DFT results

[r²SCAN] PdAl₄Si(112̄0) surface (R3̄m), 8.5 Å film: mean nearest-neighbor separation = 2.501 Å, film thickness t from the outermost nuclear positions = 6.578 Å, shortest nearest-neighbor distance = 2.469 Å
[r²SCAN] CaCuSb (P63/mmc), (11-20) surface, 6.6 Å film: mean nearest-neighbor separation = 2.693 Å, film thickness t from the outermost nuclear positions = 4.808 Å, shortest nearest-neighbor distance = 2.476 Å
[r²SCAN] Ba2Ag2AsSb (P-6m2), (11-20) surface, 4.7 Å film: mean nearest-neighbor separation = 2.835 Å, film thickness t from the outermost nuclear positions = 2.690 Å, shortest nearest-neighbor distance = 2.551 Å
[r²SCAN] Pd₄Ag₃Ga(1 0 0) surface (I4/mmm), 10.4 Å film: mean nearest-neighbor separation = 2.649 Å, film thickness t from the outermost nuclear positions = 9.228 Å, shortest nearest-neighbor distance = 2.532 Å
[r²SCAN] Pd4AuIn (C2/m), (100) surface, 12.6 Å film: mean nearest-neighbor separation = 2.763 Å, film thickness t from the outermost nuclear positions = 11.10 Å, shortest nearest-neighbor distance = 2.732 Å
[PBEsol] Bi₅Sb₇, (010) film, about 13 Å thick ({11-20} on the underlying hexagonal axes), with As for the outermost Sb: mean nearest-neighbor separation = 2.853 Å, vertical distance between the top and bottom atoms = 10.80 Å, d_NN between a substituted site and the rest of the film = 2.718 Å
[r²SCAN] Pd₂B(1 1 0) surface (Pnnm), 3.5 Å film: mean nearest-neighbor separation = 2.079 Å, film thickness t from the outermost nuclear positions = 2.725 Å, shortest nearest-neighbor distance = 2.076 Å
[r²SCAN] Sr2SnSb2 (P4/mbm), (100) surface, 8.2 Å film: mean nearest-neighbor separation = 3.091 Å, film thickness t from the outermost nuclear positions = 6.389 Å, shortest nearest-neighbor distance = 2.865 Å
[r²SCAN] Ni₂ZrGe₂(1 0 0) surface (I4/mmm), 3.8 Å film: mean nearest-neighbor separation = 2.364 Å, film thickness t from the outermost nuclear positions = 2.619 Å, shortest nearest-neighbor distance = 2.278 Å
[r²SCAN] V4Rh (C2/m), (001) surface, 10.5 Å film: mean nearest-neighbor separation = 2.460 Å, film thickness t from the outermost nuclear positions = 9.571 Å, shortest nearest-neighbor distance = 2.385 Å
[HSE06] MgHg₂Te₃(0 1 0) surface (Imm2), 6.9 Å film: mean nearest-neighbor separation = 2.779 Å, film thickness t from the outermost nuclear positions = 4.902 Å, shortest nearest-neighbor distance = 2.761 Å
[HSE06] RhNbO4 (P2/c), (001) surface, 7.7 Å film: mean nearest-neighbor separation = 1.902 Å, film thickness t from the outermost nuclear positions = 6.781 Å, shortest nearest-neighbor distance = 1.813 Å
[PBEsol] Tl5BiTe4, (110) film, about 9 Å thick (on the ordered crystal's own axes), with Ag for the outermost Tl: mean nearest-neighbor separation = 2.942 Å, vertical distance between the top and bottom atoms = 7.928 Å, d_NN between a substituted site and the rest of the film = 2.750 Å
[r²SCAN] Ta₄WMo(1 1 0) surface (P4/mmm), 4.5 Å film: mean nearest-neighbor separation = 2.611 Å, film thickness t from the outermost nuclear positions = 2.166 Å, shortest nearest-neighbor distance = 2.603 Å
[r²SCAN] Sc₃Pd₂Cu(1 1 0) surface (P4/mmm), 9.2 Å film: mean nearest-neighbor separation = 2.695 Å, film thickness t from the outermost nuclear positions = 7.043 Å, shortest nearest-neighbor distance = 2.637 Å
[r²SCAN] Ca₂Mg₃Zn(101̄0) surface (P6₃/mmc), 15.9 Å film: mean nearest-neighbor separation = 3.081 Å, film thickness t from the outermost nuclear positions = 14.24 Å, shortest nearest-neighbor distance = 2.899 Å
[r²SCAN] IrCoPtAl (P4mm), (110) surface, 5.9 Å film: mean nearest-neighbor separation = 2.529 Å, film thickness t from the outermost nuclear positions = 4.368 Å, shortest nearest-neighbor distance = 2.477 Å
[r²SCAN] BaSr2Zn (P4mm), (110) surface, 5.7 Å film: mean nearest-neighbor separation = 3.450 Å, film thickness t from the outermost nuclear positions = 3.116 Å, shortest nearest-neighbor distance = 3.167 Å
[PBEsol] V₄Fe₅Ga(1 1 0) surface (P4/mmm), 8.0 Å film: mean nearest-neighbor separation = 2.329 Å, film thickness t from the outermost nuclear positions = 6.690 Å, shortest nearest-neighbor distance = 2.213 Å
[PBEsol] RuNiCu(0 1 0) surface (Imm2), 3.6 Å film: mean nearest-neighbor separation = 2.450 Å, film thickness t from the outermost nuclear positions = 2.090 Å, shortest nearest-neighbor distance = 2.429 Å
[r²SCAN] BaNiGe2 (R-3m), (11-20) surface, 4.1 Å film: mean nearest-neighbor separation = 2.619 Å, film thickness t from the outermost nuclear positions = 2.513 Å, shortest nearest-neighbor distance = 2.346 Å
[HSE06] Mg2ZnTe3 (Cc), (010) surface, 20.1 Å film: mean nearest-neighbor separation = 2.689 Å, film thickness t from the outermost nuclear positions = 18.47 Å, shortest nearest-neighbor distance = 2.591 Å
[r²SCAN] HfTaNb(1 0 0) surface (I4mm), 8.4 Å film: mean nearest-neighbor separation = 2.769 Å, film thickness t from the outermost nuclear positions = 6.608 Å, shortest nearest-neighbor distance = 2.640 Å
[PBEsol] Ba4Mg5Y, (110) film, about 12 Å thick (on the ordered crystal's own axes), with Ca for the outermost Ba: mean nearest-neighbor separation = 3.328 Å, vertical distance between the top and bottom atoms = 8.544 Å, d_NN between a substituted site and the rest of the film = 3.314 Å
[HSE06] SrPbSe₂(112̄0) surface (R3̄m), 6.5 Å film: mean nearest-neighbor separation = 3.031 Å, film thickness t from the outermost nuclear positions = 4.310 Å, shortest nearest-neighbor distance = 2.927 Å
[r²SCAN] Hf₂ZrN(1 0 0) surface (Pnna), 11.1 Å film: mean nearest-neighbor separation = 2.185 Å, film thickness t from the outermost nuclear positions = 9.912 Å, shortest nearest-neighbor distance = 2.042 Å
[PBEsol] U2Fe2Sn (P4/mbm), (100) surface, 7.2 Å film: mean nearest-neighbor separation = 2.445 Å, film thickness t from the outermost nuclear positions = 5.694 Å, shortest nearest-neighbor distance = 2.308 Å
[r²SCAN] ScGa₂F₉ (P3̄m1) (remark: doubtful: two programs disagree under PBEsol): mean nearest-neighbor separation = 1.898 Å, mean bond length at the Ga site for 6-fold coordination = 1.891 Å
[r²SCAN] NiAgIn2 (Imm2), (010) surface, 8.6 Å film: mean nearest-neighbor separation = 2.632 Å, film thickness t from the outermost nuclear positions = 8.159 Å, shortest nearest-neighbor distance = 2.549 Å
[HSE06] mercury difluoride(1 1 0) surface (Fm3̄m), 9.8 Å film: mean nearest-neighbor separation = 2.368 Å, film thickness t from the outermost nuclear positions = 7.908 Å, shortest nearest-neighbor distance = 2.349 Å
[r2SCAN+rVV10] W₂SnS₅Te (Cm), sheet, 2 layers: mean nearest-neighbor separation = 2.467 Å, vertical distance between the top and bottom atoms = 9.857 Å, average interlayer spacing = 6.338 Å
[r²SCAN] ζ-Ti₄N₃(112̄0) surface, 4.5 Å film: mean nearest-neighbor separation = 1.963 Å, film thickness t from the outermost nuclear positions = 2.961 Å, shortest nearest-neighbor distance = 1.870 Å